formula; system; functional; remark; zero-field splitting D (spin-spin part only) [MHz]; size of the zero-field splitting E (spin-spin part only) [MHz]
4H-SiC; oxygen dopant on a carbon site paired with a silicon monovacancy, 4H polytype, charge +1, spin 3/2, on the hexagonal site of C and the quasi-cubic site of Si, about Cs symmetry; DD-PBE0 on HSE06 geometries; "such values missed their lab check; a state with opposed spins is lower; not HSE06's ground state; not corrected for spin contamination; values under 150 MHz may be the supercell's"; 1296; 1